Simulation summary

With DFT (r2SCAN), we obtain for tetragonal Ca2YSnO [P4/mmm, #123] an absorption cross section per unit volume of a small sphere in water from 400 to 700 nm of 13 μm²/μm³ and an absorption cross section per unit volume of a small sphere in water from 700 to 1350 nm of 12 μm²/μm³. With DFT (r2SCAN), we obtain for tetragonal Sr2NiAl4Ge2 [I4/mmm, #139] an absorption cross section per unit volume of a small sphere in water from 400 to 700 nm of 9.5 μm²/μm³ and an absorption cross section per unit volume of a small sphere in water from 700 to 1350 nm of 3.6 μm²/μm³. With DFT (r2SCAN), we obtain for hexagonal PtAu15 [P-6m2, #187] an absorption cross section per unit volume of a small sphere in water from 400 to 700 nm of 27 μm²/μm³ and an absorption cross section per unit volume of a small sphere in water from 700 to 1350 nm of 2.6 μm²/μm³. With DFT (r2SCAN), we obtain for orthorhombic CeRuAl [Pnma, #62] an absorption cross section per unit volume of a small sphere in water from 400 to 700 nm of 9.3 μm²/μm³ and an absorption cross section per unit volume of a small sphere in water from 700 to 1350 nm of 3.4 μm²/μm³. Calculations on YPd2Al4 [Pnma] with DFT (r2SCAN) yield an absorption cross section per unit volume of a small sphere in water from 400 to 700 nm of 18 μm²/μm³ and an absorption cross section per unit volume of a small sphere in water from 700 to 1350 nm of 5.2 μm²/μm³. Calculations on tetragonal BaAgInGe2 [I-4m2, #119] with DFT (r2SCAN) yield an absorption cross section per unit volume of a small sphere in water from 400 to 700 nm of 13 μm²/μm³ and an absorption cross section per unit volume of a small sphere in water from 700 to 1350 nm of 6.5 μm²/μm³. Calculations on orthorhombic CaAu5Zn2 [Immm, #71] with DFT (r2SCAN) yield an absorption cross section per unit volume of a small sphere in water from 400 to 700 nm of 27 μm²/μm³ and an absorption cross section per unit volume of a small sphere in water from 700 to 1350 nm of 2.7 μm²/μm³. Calculations on tetragonal LaMg8Zn4 [I4/mmm, #139] with DFT (r2SCAN) yield an absorption cross section per unit volume of a small sphere in water from 400 to 700 nm of 10 μm²/μm³ and an absorption cross section per unit volume of a small sphere in water from 700 to 1350 nm of 2.6 μm²/μm³. Calculations on orthorhombic MoRu3 [Pmmn, #59] with DFT (r2SCAN) yield an absorption cross section per unit volume of a small sphere in water from 400 to 700 nm of 6.4 μm²/μm³ and an absorption cross section per unit volume of a small sphere in water from 700 to 1350 nm of 2.8 μm²/μm³. With DFT (r2SCAN), we obtain for tetragonal Ti3Co2Zn [P4/mmm, #123] an absorption cross section per unit volume of a small sphere in water from 400 to 700 nm of 9.8 μm²/μm³ and an absorption cross section per unit volume of a small sphere in water from 700 to 1350 nm of 5.5 μm²/μm³. With DFT (r2SCAN), we obtain for orthorhombic VWRuPt [Pmmm, #47] an absorption cross section per unit volume of a small sphere in water from 400 to 700 nm of 8.8 μm²/μm³ and an absorption cross section per unit volume of a small sphere in water from 700 to 1350 nm of 4.1 μm²/μm³. Calculations on tetragonal YNi2GeP [I4mm, #107] with DFT (r2SCAN) yield an absorption cross section per unit volume of a small sphere in water from 400 to 700 nm of 17 μm²/μm³ and an absorption cross section per unit volume of a small sphere in water from 700 to 1350 nm of 7.9 μm²/μm³.